First-principles data

r2SCAN+rVV10 gives the Sr6Ca2YO9 (01-12) surface [R-3] a work function Φ of 2.72 eV. r2SCAN+rVV10 predicts that the Gd2FeIrB4 (101) surface [P2_1/m] has a work function Φ of 2.77 eV. r2SCAN meta-GGA predicts that the (10-11) surface of BaAu2 [P6/mmm] has a work function Φ of 2.83 eV. r2SCAN meta-GGA predicts that the LiPd3H4 (001) surface [Pbam] has a work function Φ of 4.28 eV. r2SCAN meta-GGA predicts that the CuSeF (1-10) surface [P-1] has a work function Φ of 5.36 eV. r2SCAN meta-GGA predicts that the NaAg2 (331) surface [Fd-3m] has a work function Φ of 3.25 eV. r2SCAN meta-GGA predicts that the Hf2O (011) surface [Pnnm] has a work function Φ of 3.72 eV. r2SCAN meta-GGA gives the Rh2Si (111) surface [Fm-3m] a work function Φ of 4.91 eV. r2SCAN meta-GGA gives the (10-11) surface of ZrN (zirconium nitride) [P6_3/mmc] a work function Φ of 3.07 eV. Experimentally, ZrN (Fm-3m) has a work function of 3.9 eV. r2SCAN+rVV10 gives the In2BiAs2 (0001) surface [P-6m2] a work function Φ of 4.23 eV. r2SCAN+rVV10 gives the U2Mo (10-12) surface [P6/mmm] a work function Φ of 3.88 eV. r2SCAN meta-GGA predicts that the YZn2Ga (110) surface [Cmcm] has a work function Φ of 3.41 eV. r2SCAN meta-GGA gives the (1-10) surface of CdSnP8 [P-1] a work function Φ of 4.51 eV. r2SCAN+rVV10 gives the HfNb5 (10-10) surface [P-3m1] a work function Φ of 3.78 eV. r2SCAN meta-GGA gives the Cu3H2 (01-18) surface [R-3c] a work function Φ of 4.51 eV. r2SCAN meta-GGA gives the (001) surface of Rh2Ga9 [I4/m] a work function Φ of 4.41 eV.